Task: estimate the PBEsol result for the solute Mo on the (100) surface of copper (Cu) [Fm-3m] ((9 -1 1) vicinal without reconstruction, 11.4 Å wide terraces separated by steps running along [011], Mo–Mo spacing 7.6 Å parallel to the steps) (remark: not checked against measurements).
Answer: step binding energy (most stable step site vs. most stable terrace site, positive if the step is favored) 0.49 eV, change in step energy per unit length on moving Mo from the terrace to the step -65 meV/Å, log₁₀ of the step/terrace Boltzmann population ratio per site at 25 °C (lowest-energy site of each, dilute limit) 8.3, log₁₀ of the step/terrace Boltzmann population ratio per site at 200 °C (lowest-energy site of each, dilute limit) 5.3 and log₁₀ of the step/terrace Boltzmann population ratio per site at 400 °C (lowest-energy site of each, dilute limit) 3.7